CuGaTe2(110) (I-42d)/CdSnAs2(110) (I-42d) interface
functional: r2SCAN+rVV10
work of separation: 1.19 J/m²
shortest distance across: 2.35 Å
interface dipole: -0.01 eV

Pt2Si(101) (I4/mmm)/V(110) (Im-3m) interface
functional: r2SCAN+rVV10
work of separation: 4.21 J/m²
shortest distance across: 2.43 Å
contact potential: 0.07 eV

Ru(0001) bonded to CaF2(111) (fluorite type)
functional: r2SCAN+rVV10
remark: this method failed a lab check: a work of adhesion's change between two substrates
work of separation: 0.59 J/m²
work of adhesion (at most twice the metal's surface energy): 0.59 J/m²
contact angle: 145 degrees

P63/m Ti3Se4(10-10) on R-3c GaF3(10-14)
functional: r2SCAN+rVV10
remark: this method failed a lab check: work of separation
work of separation: 1.36 J/m²

BiCuS2(001) (Pnma)/MgO(100) (Fm-3m) interface
functional: r2SCAN+rVV10
work of separation: 0.34 J/m²
shortest distance across: 2.78 Å
interface dipole: 0.27 eV

Pd13Te3(100) (Fd-3m)/ScAs(100) (Fm-3m) interface
functional: r2SCAN+rVV10
work of separation: 2.18 J/m²
shortest distance across: 2.49 Å
contact potential: 0.50 eV

I41/amd YSi2(001) on Pm-3n W(100)
functional: r2SCAN+rVV10
work of separation: 4.06 J/m²
shortest distance across: 2.38 Å
contact potential: -0.59 eV

CuSe2(101) (Pnnm)/GeTe(100) (Fm-3m) interface
functional: r2SCAN+rVV10
remark: this method failed a lab check: work of separation
work of separation: 0.58 J/m²

Mo(110) (Im-3m)/Cu3Ge(100) (Pmmn) interface
functional: r2SCAN+rVV10
work of separation: 3.73 J/m²
shortest distance across: 2.48 Å
contact potential: -0.24 eV

Ia-3 Gd2O3(110) on Cmcm CaPtO3(110)
functional: r2SCAN+rVV10
work of separation: 2.20 J/m²
shortest distance across: 2.02 Å
interface dipole: -2.04 eV

P4/nmm LaOF(001) on I4/mmm Na4OI2(001)
functional: r2SCAN+rVV10
work of separation: 0.60 J/m²
shortest distance across: 2.17 Å
interface dipole: 0.58 eV

Mg3BN3(10-10) (P6_3/mmc)/Ag2O3(110) (Fdd2) interface
functional: r2SCAN+rVV10
work of separation: 2.74 J/m²
shortest distance across: 1.26 Å
interface dipole: -2.32 eV

Al(001) on PdCoO2(01−12) (delafossite structure)
functional: r2SCAN+rVV10
remark: this method failed its lab check
work of separation: 2.67 J/m²
work of adhesion (at most twice the metal's surface energy): 2.39 J/m²
contact angle: 0 degrees

Ta(110) bonded to Ca-terminated CaTiO3(010) (orthorhombic perovskite type)
functional: r2SCAN+rVV10
remark: this method failed a lab check: a work of adhesion's change between two substrates
work of separation: 1.67 J/m²
work of adhesion (at most twice the metal's surface energy): 1.67 J/m²
contact angle: 115 degrees

YGa2(0001) (P6/mmm)/CuAl(001) (C2/m) interface
functional: r2SCAN+rVV10
work of separation: 2.92 J/m²
shortest distance across: 2.59 Å
contact potential: -0.57 eV

TaN(100) (Fm-3m)/LiNbO3(11-20) (R3c) interface
functional: r2SCAN+rVV10
remark: this method failed a lab check: work of separation
work of separation: 2.06 J/m²

MoO2(101) (P4_2/mnm)/Nb2AlC(0001) (P6_3/mmc) interface
functional: r2SCAN+rVV10
work of separation: 4.14 J/m²
shortest distance across: 2.01 Å

CaZrO3(001) (Pnma)/CuInSe2(110) (I-42d) interface
functional: r2SCAN+rVV10
work of separation: 1.06 J/m²
shortest distance across: 1.95 Å
interface dipole: -1.10 eV

CuSe2(010) (Pnnm)/MgGeN2(010) (Pna2_1) interface
functional: r2SCAN+rVV10
remark: this method failed a lab check: work of separation
work of separation: 0.83 J/m²

ZrNi3(10-10) (P6_3/mmc)/AgInS2(110) (I-42d) interface
functional: r2SCAN+rVV10
remark: this method failed a lab check: work of separation
work of separation: 2.34 J/m²

CuCl(110) (F-43m)/Mg2Ge(110) (Fm-3m) interface
functional: r2SCAN+rVV10
work of separation: 1.19 J/m²
shortest distance across: 2.32 Å
interface dipole: 0.03 eV

GeTe(110) (Fm-3m)/TiCoSb(110) (F-43m) interface
functional: r2SCAN+rVV10
work of separation: 2.07 J/m²
shortest distance across: 2.48 Å
interface dipole: 0.48 eV

SnF3(111) (Fm-3m)/Mg2Si(111) (Fm-3m) interface
functional: r2SCAN+rVV10
work of separation: 1.16 J/m²
shortest distance across: 1.93 Å
interface dipole: 1.08 eV

Be(0001) bonded to B-terminated MgB2(0001) (aluminium diboride type)
functional: r2SCAN+rVV10
work of separation: 4.31 J/m²
work of adhesion (at most twice the metal's surface energy): 3.99 J/m²
contact angle: 0 degrees
spacing: 1.54 Å